Calculated properties

Cu2 Pt1 (I4_1/amd, no. 141), (001) facet, slab thickness = 5.6 Å by r²SCAN+SOC → work function 5.28 eV
Sr3Cu2In4 (C2/m), (110) surface, 17.2 Å film by PBEsol (remark: doubtful: the cells may differ in a second way, such as a distortion that only some of them made, so their differences needn't come from the stated change) → work function 3.26 eV
Mn3 Ni1 (I4/mmm, no. 139), (100) facet, slab thickness = 3.5 Å by HSE06 → work function 3.62 eV
Li1 Nb1 Os1 Sn1 (F-43m, no. 216), (110) facet, slab thickness = 13.4 Å by vdW-DF3-opt1 → work function 4.11 eV
Fe1 Ga1 Hf1 Ir1 (F-43m, no. 216), (110) facet, slab thickness = 8.7 Å by MS0 (remark: doubtful) → work function 4.40 eV
Mo2 Ti3 Zn1, (101) film, thickness ≈ 9 Å, indexed as {310} in the underlying cubic cell, Zr substituted for the outermost Ti by HSE06 → work function 3.16 eV
Fe3 Mn1 Ni2 (P4mm, no. 99), (110) facet, slab thickness = 8.0 Å by HSE12s → work function 4.37 eV
Al1 La3 Pd6 Zn2 (P-3m1, no. 164), (10-10) facet, slab thickness = 9.8 Å by HSE06 → work function 3.43 eV